unimolecular rate theory on r2SCAN-D4//PBE0-D3(BJ) predicts that gaseous CoH(PF3)4 (10 Pa in 100 Pa of N2) (remark: the same calculation in ωB97M-V missed its lab check on main-group rates) has an upper-limit log10 k_tot (k_tot in s⁻¹), single-step unimolecular dissociation, all channels, 300 °C of 0.6.
r2SCAN+rVV10 predicts that one Zr atom on free-standing monolayer GaS with one S vacancy in the upper face (where it lands from above) (remark: this method missed its lab check) has an out-of-plane position relative to the sheet centre plane of 2.96 Å.
r2SCAN gives a Ga atom (neighbours O at 1.98, 2.01, 2.03, 2.07 and 2.32 Å; H at 1.59 Å; nearest metal In at 3.20 Å; 1.59 Å from the defect) at interstitial H (charge -1; as H on metal; nearest metals Ga at 1.6 Å, Ga at 2.9 Å, In at 3.0 Å, Zn at 3.5 Å and Ga at 3.5 Å) in amorphous In-Ga-Zn oxide (In:Ga:Zn = 3:2:1) (remark: not checked against measurements; a learned potential made the glass; usually not the lowest form at this charge; without the cell's charged background, about 0.2 eV higher per unit of positive charge; with the core hole its sign may differ) an initial-state Ga 1s core-level binding energy shift relative to the Ga average in the defect-free film of -0.27 eV and a ΔE_B(Ga 1s, initial state) with respect to the same site in the defect-free cell of -0.32 eV.
RPBE//r2SCAN+rVV10 gives the etch step (*O)2(*S)SiF + HF(g) + NH3(g) → (*O)(*S)SiF2 + *OH + NH3(g) (HF breaking the Si-O back bond, with NH3 as the proton's relay; S in place of one of the site's O neighbours) on hydroxylated α-cristobalite SiO₂(101) surface with a single-silanol density of 4.9 OH/nm² (A = 1.63 nm² per surface cell) (remark: not checked against measurements) a net reaction energy including product desorption, relative to the separated reactants of 0.38 eV and a minimum ΔE_rxn over the sites sampled (separated reactants → separated products) of -0.03 eV.
RPBE predicts that BaSnO₃ in Pm3̄m, cubic (cubic perovskite, ideal tensile test along [100], cell free to relax under zero stress in the other components) (remark: not checked against measurements; in r2SCAN an instability sets in before the peak) has an engineering tensile strain at peak stress of 22.5 %.
r2SCAN on HSE06 geometries gives Si incorporated on the Y sublattice neighboring an O monovacancy (Si_Y–V_O) in bixbyite Y₂O₃ (charge 0, spin 1/2, on the Y site with 6 O at a mean 2.28 Å, about C1 symmetry, nucleus: Si with 2 O at 1.68 to 1.69 Å, part of the defect and with the most spin) (remark: this charge is never the stable one) a net spin within the atom's Voronoi cell of 0.412 electrons.
PBEsol gives diffusion of the pair of substitutional Cu and a vacancy on Ru sites along the Σ5 (310)[001] symmetric tilt grain boundary in CsCl-type RuAl (remark: not checked against measurements; may depend on the cell's width) an E_seg relative to the same defect in bulk RuAl (negative = bound) of -0.87 eV.
DD-r2SCAN predicts that a vacancy of Zn in zinc-blende ZnS in F-43m (net spin 1 μB at charge -1 and 0 μB at charge -2) (remark: one charge is never the lowest (negative U); such values missed their lab check) has a vertical emission energy for recombination of a conduction band electron with the defect in charge state -1 of 2.37 eV, a vertical photoionisation energy for electron release from charge state -2 of 3.13 eV, a vertical optical emission energy, defect to valence band, charge -2 before capture of 0.80 eV and a vertical optical transition energy for hole ionization at q = -1 of 1.57 eV.
rev-vdW-DF2 predicts that CCCH₂O* on Ir(100) (remark: this method missed its lab check) has an E_form (ref. CH₄(g), H₂O(g), H₂(g)) of 3.37 eV.
r2SCAN+rVV10 gives the etch step SF6(g) → 2 F (each on 1 In) + SF4 (near the surface, with no covalent bond to it) (SF6 breaking its S-F bond) on InP (110) surface, no adsorbates (A = 1.47 nm² per surface cell) (remark: its electronic state is in doubt) a ZPE(product) − ZPE(separated reactants) of -0.16 eV.
ωB97M-V//r2SCAN+rVV10 gives the ligand transfer F* + SOCl2 → Cl* + SOFCl, which hands Cl to a top Li atom (originally bonded to 5 F) on LiF(100) (1.18 nm² cell) (remark: r2SCAN+rVV10 missed its lab check on barriers; a lower path may exist) an intrinsic barrier from the adsorbed state of 1.34 eV, a transition-state energy relative to the separated reactants of 0.93 eV, an E_TS − E_products(ads) of 1.27 eV and an overall barrier including desorption (largest rise from any state to a later one) of 1.34 eV.
RPBE at r2SCAN's lattice gives C incorporated on the As sublattice neighboring a B monovacancy (C_As–V_B) in zinc blende BAs (charge -1, C3v symmetry, local vibrational mode: the highest of 5, 2-fold degenerate) (remark: the ground state's spin is unsure; another spin is lower in r2SCAN) an ω_harm (64-site cell, 1 k-point) of 900 cm-1.
LAK on r2SCAN geometries gives an O atom (bonded to 3 Ga; 3.01 Å from the defect) at an O vacancy holding one H (charge +1; as H on metal; the missing O was bonded to 3 Ga; nearest metals Ga at 1.8 Å, Ga at 2.3 Å, Ga at 3.1 Å, Zn at 3.1 Å and Ga at 3.5 Å) in amorphous Ga-Zn oxide (Ga:Zn = 5:1) (remark: such values missed their lab check; a learned potential made the glass) a ¹⁷O quadrupolar coupling constant C_Q of 5.05 MHz.
r2SCAN gives a P interstitial (Pᵢ) in W in Pm3̄n, cubic (P_P2 = 1 bar, solid solution only, compounds not considered) (remark: not checked against measurements) a log₁₀ solubility of P (P/host atomic ratio) at 100 °C of -46.4, a log₁₀ solubility of P (P/host atomic ratio) at 400 °C of -28.0 and a log₁₀ solubility of P (P/host atomic ratio) at 800 °C of -19.4.
PBEsol on HSE06 geometries predicts that O on C's site next to Sc on Si's site in 4H-SiC in P63mc (4H polytype, charge 0, spin 1/2, on the hexagonal site of C and the quasi-cubic site of Si, about C1 symmetry, nucleus: Si with 3 C at 1.86 to 1.87 Å, with the most spin) (remark: the isotropic part lacks core polarization) has a Si-29 contact hyperfine constant of -286 MHz and an anisotropic part b of the silicon-29 hyperfine interaction (where A∥ = a + 2b) of -52.9 MHz.
r2SCAN gives a Ga atom (bonded to 4 O; 2.63 Å from the defect) at interstitial H (charge +1; as a hydroxyl; nearest metals Ga at 2.6 Å, In at 2.7 Å, In at 2.8 Å, In at 2.9 Å and Zn at 3.3 Å) in a-In–Ga–Zn–O with cation ratio In:Ga:Zn = 5:1:6 (remark: such values missed their lab check; a learned potential made the glass) a gallium-71 quadrupolar coupling C_Q of 15.7 MHz and an asymmetry parameter η of the electric field gradient tensor of 0.47.